First-principles data

r2SCAN+rVV10 run on Cs₂B₁₂Br₁₂ (R-3) finished: distance to the next valence band = 0.00 eV
DFT (r2SCAN) run on Na₂InCrSe₄ (P2/m) finished: nearest neighbours (Cr–Se) = 2.60 Å, nearest neighbours (In–Se) = 2.74 Å, nearest neighbours (Na–Se) = 2.93 Å
DFT (r2SCAN) run on MnNi6Ir2 (P-1) finished: elastic constant (C24) = 19.0 GPa, elastic constant (C25) = -10.3 GPa, elastic constant (C26) = 42.5 GPa, elastic constant (C34) = -30.5 GPa, elastic constant (C35) = -21.3 GPa, elastic constant (C36) = -31.1 GPa
DFT (r2SCAN) run on Sr4Ni (Pm-3m) finished: absorption of a small sphere in water (400 to 700 nm) = 46 μm²/μm³, absorption of a small sphere in water (700 to 1350 nm) = 6.8 μm²/μm³
r2SCAN+rVV10 run on Ag3TeSe3Br (R3m) finished: theoretical least direct gap with spin-orbit coupling = 1.23 eV
r2SCAN+rVV10 run on C2H4N8O2Zn (C2/c) finished: formation energy = -0.3 eV per atom
r2SCAN+rVV10 run on In₂SnAs₃ (Imm2) finished: daylight through a 10 nm film = 40 %, width of hyperbolic range = 0.44 eV, mean interband ε2 from 800 to 2500 nm = 4.5
r2SCAN+U run on Fr₂UI₆ (Fm-3m) finished: formation energy = -1.5 eV per atom
r2SCAN shifted to the HSE06 gap run on LiZnF₄ (P2₁/c) finished: refractive index at long wavelengths = 2.19, electronic permittivity = 4.80, refractive index at 589 nm = 2.57, birefringence at long wavelengths = 0.262, birefringence at 589 nm = 0.663, onset of direct absorption at 1 per μm = 1.82 eV
DFT (r2SCAN) run on Sm3OsO7 (Cmcm) finished: hole mass (along b) = 6.6 m_e, hole mass (along a) = 14 m_e, hole mass (along c) = 49 m_e
DFT (r2SCAN) run on TiIrPdAl (F-43m) finished: volume = 15 Å³ per atom
DFT (r2SCAN) run on MgRhAl₅ (P4/mmm) finished: mean Bader basin volume (Mg) = 5.7 Å³, mean Bader basin volume (Rh) = 36.5 Å³, mean Bader basin volume (Al) = 15.1 Å³
r2SCAN + spin-orbit coupling run on Ba5Au2O8 (I4/mmm) finished: valence spin splitting = 0.00 meV, valence spin splitting coefficient α = 0.00 eV Å, conduction spin splitting = 0.00 meV, conduction spin splitting coefficient α = 0.00 eV Å
r2SCAN+U+rVV10 run on RbCdFe₂Br₈ (C2/m) finished: field gradient Vzz (Fe) = 11.0 ×10²¹ V/m², field gradient's asymmetry (Fe) = 0.30
r2SCAN+rVV10 run on Tl₃BSe₃ (P2₁/m) finished: mean Bader basin volume (Tl) = 30.1 Å³, mean Bader basin volume (B) = 7.5 Å³, mean Bader basin volume (Se) = 30.7 Å³
DFT (r2SCAN) run on Hf₄SbAs₂P (P-6m2) finished: permittivity at 633 nm (ε1) = -5.3, permittivity at 633 nm (ε2) = 20